formula & space group & system & functional & remark & result \\
\hline
SiO2 on the polar faces of 4H-SiC (model 2) & - & model's only Si atom bonded to three C and one H in the 4H-SiC in a stack & PBEsol on HSE06 geometries & atoms' shifts narrowly missed their lab check; one small model of the interface; the frozen core made Si's shifts 12% too large in test molecules & initial-state Si 2p binding-energy shift (relative to the mean line inside the 4H-SiC) -0.47 eV \\
vdW heterobilayer (top layer ZrS$_2$, bottom layer GaSe, parallel orientation, AbbA CaB stacking) & - & stacking listed bottom to top, anions in uppercase, layers strained to a common in-plane lattice constant & rev-vdW-DF2 with spin-orbit coupling & not checked against measurements & valence band maximum relative to the vacuum above (at 0.14 of the way from Γ to K) -5.951 eV; share of the valence band maximum on layer 1 from the bottom 89 %; share of the valence band maximum on layer 2 from the bottom 11 %; conduction band minimum relative to the vacuum above (at M) -5.421 eV; share of the conduction band minimum on layer 1 from the bottom 1 %; share of the conduction band minimum on layer 2 from the bottom 99 % \\
platinum & Fm$\bar{3}$m & suspended (111)-oriented film, 1.36 nm in thickness,, 6 monolayers & r²SCAN on rescaled PBEsol geometries & - & density of states at the Fermi level 1.89 states/(eV atom) \\
Si(001)–SiO$_2$ interface model 3 & - & O atom (bonded to 2 Si at 1.59 to 1.65 Å with an angle of 164°; 1.6 Å from the defect's centre; 0.3 Å into the amorphous SiO2 from the interface) at a Si dangling bond (backed by two Si and one O) (charge +1; 1.0 Å into the Si from the interface) in a stack & HSE06 ΔSCF & atoms' shifts narrowly missed their lab check; one small model of the interface & core-level O 1s binding-energy shift (relative to the same atom without the defect) 0.94 eV \\
OH adsorbed on α-cristobalite SiO2(101) with 2.4 OSiMe3 and 2.4 OH per nm² & - & intact molecule, surface coverage 0.61 nm^-2 & rev-vdW-DF2//r²SCAN+rVV10 & not checked against measurements; one of several forms of this termination; at best metastable, as a reacted form is lower in r2SCAN+rVV10 & adsorption energy (negative if bound) -0.67 eV \\
amorphous 4:1:1 indium-gallium-zinc oxide & - & Zn atom (bonded to 4 O; 2.80 Å from the defect) at an O vacancy holding one H (charge +1; as H on metal; the missing O was bonded to 3 In and 1 Ga; nearest metals In at 2.2 Å, In at 2.3 Å, Zn at 2.8 Å, In at 2.8 Å and Ga at 3.3 Å) & r2SCAN meta-GGA & not checked against measurements; a learned potential made the glass; without the cell's charged background, about 0.2 eV higher per unit of positive charge; with the core hole its sign may differ & initial-state Zn 1s binding-energy shift (relative to its element's mean in the defect-free film) 0.10 eV; initial-state Zn 1s binding-energy shift (relative to the same atom without the defect) 0.21 eV \\
gas-phase dissociative ionization e⁻ + SnMeCl → SnCl + CH3⁺ + 2 e⁻ & - & - & PBE0-D3(BJ)//ωB97X-D3(BJ) & not checked against measurements & thermochemical threshold energy at 0 K 12.31 eV \\
a free-standing (101) film of 12 cation layers cut from polar orthorhombic (Pca21) ZrO2 & - & polar axis c, with 1 × (OH⁻ added on the positive face and H⁺ added on the negative face) per 37 Å² cell & r²SCAN+rVV10 & not checked against measurements; sensitive to the arrangement of H; the k-mesh can miss a band edge & electron affinity (from the bulk band edge, polarization's positive face) 1.85 eV; electron affinity (from the bulk band edge, polarization's negative face) 1.63 eV \\